Simulation summary

We ran HSE06 on Cs2NaGaF6 in R-3m and found that its theoretical E_gap is 8.62 eV.